First-principles data

crystal & symmetry & theory & remark & enthalpy of mixing ΔH$_{mix}$ from the R3m end members LuInSe$_{2}$ and LuInTe$_{2}$ [meV atom⁻¹] \\
\hline
monoclinic LuInTeSe & No. 8 & WC & doubtful: it includes the strain energy of another functional's geometry & 22.00 \\